Simulation summary

- orthorhombic ThCrS₃ (Pnma): r2SCAN shifted to the HSE06 gap theoretical offset of the absorption onset above the band gap 0.29 eV, threshold energy for direct absorption of 10 per micrometer 2.48 eV, α_direct at λ = 589 nm 0.00 per μm, photovoltaic efficiency limit of a 0.5 μm film from direct optical transitions 14.8 %
- tetragonal Bi₂Sr₅OS (P4/mmm): r2SCAN shifted to the HSE06 gap+SOC theoretical offset of the absorption onset above the band gap 0.13 eV, threshold energy for direct absorption of 10 per micrometer 2.11 eV, α_direct at λ = 589 nm 9.8 per μm, photovoltaic efficiency limit of a 0.5 μm film from direct optical transitions 26.7 %
- rhombohedral PuNpO₄ (R3̄m): r2SCAN shifted to the HSE06 gap theoretical offset of the absorption onset above the band gap 0.57 eV, threshold energy for direct absorption of 10 per micrometer 2.93 eV, α_direct at λ = 589 nm 0.00 per μm, photovoltaic efficiency limit of a 0.5 μm film from direct optical transitions 4.6 %
- FeVF6 (R-3): r2SCAN+U shifted to the HSE06 gap theoretical offset of the absorption onset above the band gap 0.17 eV, threshold energy for direct absorption of 10 per micrometer 2.77 eV, α_direct at λ = 589 nm 0.00 per μm, photovoltaic efficiency limit of a 0.5 μm film from direct optical transitions 7.5 %
- monoclinic HfTh₂Sr₃P₆ (C2/m): r2SCAN+rVV10 shifted to the HSE06 gap theoretical offset of the absorption onset above the band gap 0.51 eV, threshold energy for direct absorption of 10 per micrometer 1.29 eV, α_direct at λ = 589 nm 26 per μm, photovoltaic efficiency limit of a 0.5 μm film from direct optical transitions 10.8 %
- monoclinic ZrCe₂Sr₃P₆ (C2/m): r2SCAN+rVV10 shifted to the HSE06 gap theoretical offset of the absorption onset above the band gap 0.54 eV, threshold energy for direct absorption of 10 per micrometer 1.38 eV, α_direct at λ = 589 nm 57 per μm, photovoltaic efficiency limit of a 0.5 μm film from direct optical transitions 15.2 %
- orthorhombic LaBaON (Pmc2₁): r2SCAN shifted to the HSE06 gap theoretical offset of the absorption onset above the band gap 0.39 eV, threshold energy for direct absorption of 10 per micrometer 3.22 eV, α_direct at λ = 589 nm 0.00 per μm, photovoltaic efficiency limit of a 0.5 μm film from direct optical transitions 10.3 %
- triclinic TcRbO₃ (P1̄): r2SCAN shifted to the HSE06 gap theoretical offset of the absorption onset above the band gap 0.21 eV, threshold energy for direct absorption of 10 per micrometer 2.77 eV, α_direct at λ = 589 nm 0.00 per μm, photovoltaic efficiency limit of a 0.5 μm film from direct optical transitions 6.7 %
- orthorhombic RbGe₃As₃ (Pnma): r2SCAN+rVV10 shifted to the HSE06 gap theoretical offset of the absorption onset above the band gap 0.21 eV, threshold energy for direct absorption of 10 per micrometer 2.26 eV, α_direct at λ = 589 nm 9.1 per μm, photovoltaic efficiency limit of a 0.5 μm film from direct optical transitions 27.5 %
- triclinic HgKRb₂F₆ (P1̄): r2SCAN shifted to the HSE06 gap theoretical offset of the absorption onset above the band gap 0.09 eV, threshold energy for direct absorption of 10 per micrometer 3.97 eV, α_direct at λ = 589 nm 0.00 per μm, photovoltaic efficiency limit of a 0.5 μm film from direct optical transitions 9.9 %
- monoclinic CaCrP₂O₈ (C2/m): r2SCAN+U shifted to the HSE06 gap theoretical offset of the absorption onset above the band gap 0.04 eV, threshold energy for direct absorption of 10 per micrometer 1.81 eV, α_direct at λ = 589 nm 7.4 per μm, photovoltaic efficiency limit of a 0.5 μm film from direct optical transitions 26.5 %
- BaPdF5 (P-1): r2SCAN shifted to the HSE06 gap theoretical offset of the absorption onset above the band gap 0.06 eV, threshold energy for direct absorption of 10 per micrometer 2.45 eV, α_direct at λ = 589 nm 0.00 per μm, photovoltaic efficiency limit of a 0.5 μm film from direct optical transitions 11.3 %